DFT results

Crystal; System; Theory; Remark; Ω_rel at q = 0 [Å3]
β-Si3N4; B_{Si}–Hf_{Si}, lowest-energy configuration for each charge state; HSE06; not checked against measurements; 4.2